Computed values

Within r²SCAN+rVV10, monoclinic (P21/c) ZrO2 with La on 6.25% of the cation sites and compensating vacancies on 1.56% of the O sites (clamped to the polar phase's (111) plane at +2% biaxial strain, in its own lowest orientation, one quasi-random Zr30La2O63 cell) is found to have a mean Born effective charge of La of 4.34 e, a mean Born effective charge of Zr of 5.29 e and a mean Born effective charge of O of -2.66 e.